We ran r²SCAN ΔSCF on r²SCAN+rVV10 geometries on a surface O atom (bonded to 3 La, and to N of the adsorbate; 0.6 Å above the adsorbate-free surface's top heavy atom) beside reacted NF3 (split into NO (with O from the slab, on La and O) and 3 × F (on La)) on bare hexagonal La2O3(0001) (coverage 0.83 per nm²) (remark: its lab check passed, but had no case like this; the substrate's O line converged slowly; other products may be lower) and found that its initial-state part of the O 1s shift (relative to the substrate's own line) is 2.75 eV.
We ran r²SCAN ΔSCF on r²SCAN+rVV10 geometries on an O atom (in C8H24GeO2SbSi2; bonded to C and Ge; accepting an H bond from O; one of 2 alike) of the adsorbed product of the step O-Ge(OMe)3* + Sb(SiMe3)3 → O-Ge(OMe)2(Sb(SiMe3)2)* + SiMe3(OMe) (earlier: Ge(OMe)4 binds at O-H and loses OMe as MeOH) on α-cristobalite SiO2(101) surface with 4.9 single silanol groups per nm² (0.61 nm⁻² coverage) (remark: not checked against measurements; the product may have lower forms) and found that its initial-state part of the O 1s shift (relative to O bonded to C and Ge in gaseous Ge(OMe)4) is 0.94 eV.